Calculated properties

When rhombohedral BiCl6In [R-3] is calculated with WC (remark: doubtful: it includes the strain energy of another functional's geometry), the formation energy is -1.0 eV per atom. We ran PET-OMat-S (machine-learned potential) on SnPSe [Immm] and found that its formation energy is 0.0 eV per atom.